First-principles data

oxygen vacancy complexed with 2 H in the vicinity of the interface of amorphous Al$_{2}$O$_{3}$ with bixbyite-type In$_{2}$O$_{3}$(001), 5.2 Å into the amorphous Al2O3 from interface 1 by HISS (remark: one site in one model; shallow levels aren't counted; the passivant doesn't stay bonded at the defect; includes a wider rearrangement of the stack) => q$_{stable}$ (E$_{F}$ = E$_{VBM}$ of bixbyite In$_{2}$O$_{3}$) 4 e, equilibrium charge state (E$_{F}$ at the CBM of bixbyite-type In$_{2}$O$_{3}$) 2 e